| Crystal | Case | Theory | Remark | Si-Ni bond length (min) [Å] | max. Si-Ni bond distance [Å] | Interatomic distance between bonded Si atoms [Å] | Surface–adsorbate Si–Zn bond length [Å] |
|---|---|---|---|---|---|---|---|
| clean NiSi(010) surface (indexed in Pnma with b as the shortest axis) | surface Si atom (bonded to 4 Ni and Si, and to Zn of the adsorbate; 0.1 Å below the adsorbate-free surface's top heavy atom) beside intact adsorbed ZnEt2, adsorbed at an areal density of 0.44/nm² | r²SCAN+rVV10 | the thin slab distorts; the surface is metastable, as it has a lower form; at best metastable, as a reacted form is lower | 2.22 | 2.33 | 2.50 | 2.51 |